Simulation summary

SCAN+rVV10 gives rock salt TiN (space group Fm-3m, #225) ((111) in-plane biaxial strain of -1%) an average DOS within approximately ±0.2 eV of the Fermi level of 0.394 states/eV per atom, a mean magnitude of the group velocity on the Fermi surface of 7.462 10⁵ m/s, a strain energy of 2.683 meV/atom and a direction-averaged in-plane stress σ_ip (positive for tension) of -6.175 GPa.

PBEsol predicts that ScAgCuIn (space group F-43m, #216) ((001) in-plane biaxial strain of -2%) (remark: without LO-TO splitting) has a top zone-centre optical mode of 222 cm⁻¹.

PBEsol predicts that NbSnO4 (space group P213, #198) (remark: without LO-TO splitting) has a top zone-centre optical mode of 890 cm⁻¹.

LDA gives Na2PtI2Br4 (space group P-1) an atomic volume of 27.8 Å³/atom.

LAK gives Ti3TaIn2 (space group P4/mmm, #123) an average DOS within approximately ±0.2 eV of the Fermi level of 0.603 states/eV per atom.

TASK gives KLi2Bi (space group R-3m, #166) an electron band mass of 0.24 m₀.

AM05 gives LiAlS2 (space group P-3m1, #164) a directional harmonic mean hole mass ⟨1/m_h*⟩⁻¹ of 0.657 m₀.

EAM (force field) predicts that PtCo2Pd (space group P4mm, #99) has a K_0 of 213 GPa.

r2SCAN predicts that Ti3Si4C7 (space group R3m, #160) ((10-10) in-plane biaxial strain of -1%) has an atomic volume of 11.3 Å³/atom.

LDA predicts that LaRh2In2B (space group P4/mmm, #123) (lattice parameters set to LaCo2In2B values) has a theoretical E_gap of 0.00 eV.

r2SCAN predicts that MgLaCuP2 (space group P3m1, #156) has a K_0 of 82 GPa.

r2SCAN+rVV10 gives PdSnSe3 (space group C2/m, #12) a cell parameter a of 15.34 Å, a unit-cell edge length b of 3.758 Å, a unit-cell parameter c of 9.597 Å, a density ρ of 5.801 g cm⁻³, an average nearest-neighbor distance ⟨d_NN⟩ of 2.493 Å and a β (conventional cell) of 107.0 degrees.